{"formula": "Ga₅Co₂La", "sg": "Immm", "case": "(100) slab, 9.9 Å film", "xc": "DFT (LDA)", "density of states within about 0.2 eV of the Fermi level [states/eV per atom]": 0.660}
{"formula": "CuAuSi", "sg": "F4̄3m", "xc": "vdW-DF3-opt1", "density of states within about 0.2 eV of the Fermi level [states/eV per atom]": 0.361, "mean Fermi velocity [10⁵ m/s]": 11.21, "shear modulus (Hill average) [GPa]": 27.75, "Young's modulus (Hill average) [GPa]": 77.81, "elastic constant C11 [GPa]": 160.4, "elastic constant C12 [GPa]": 118.0}
{"formula": "AlHgZn₂Sr₂", "sg": "P6̄m2", "xc": "PET-MAD-S 1.6 (machine-learned potential)", "bulk modulus [GPa]": 35}
{"formula": "SnPd₄Ba₂Sb₃", "sg": "C222", "case": "Ni at the Pd position (NiPd) (site 2 of 3), 1 in 12", "xc": "DFT-HSE06", "density of states within about 0.4 eV of the Fermi level [states/eV per atom]": 0.426}
{"formula": "IrTiGe", "sg": "P6̄2c", "case": "Sb at the Ge position (SbGe), 1 in 12", "xc": "DFT-PBEsol", "density of states within about 0.4 eV of the Fermi level [states/eV per atom]": 0.461}
{"formula": "PtLaSbO₆", "sg": "P312", "case": "(112̄0) slab, 5.3 Å film", "xc": "DFT-HSE06", "mean distance to the nearest neighbour [Å]": 1.941, "distance between the film's outermost nuclei [Å]": 4.599, "shortest distance between two atoms [Å]": 1.861}
{"formula": "MgCdHg4S6", "sg": "Cm", "xc": "DFT-PBEsol", "hole mass (harmonic mean over directions) [m_e]": 0.161, "shear modulus (Hill average) [GPa]": 16.15, "Young's modulus (Hill average) [GPa]": 44.43, "highest zone-centre vibration of the computed cell [cm⁻¹]": 333.9, "energy of mixing from CdHg2S3 and MgHg2S3 in the Cmc21 structure [meV/atom]": 0.903, "Poisson's ratio (Hill average)": 0.376}
{"formula": "LiNaH₂S₂", "sg": "C2", "case": "neutral Na-on-Li antisite (NaLi), 24-atom cell", "xc": "HISS", "calculated widest gap near the Fermi level [eV]": 4.995, "calculated gap between filled and empty levels [eV]": 4.995}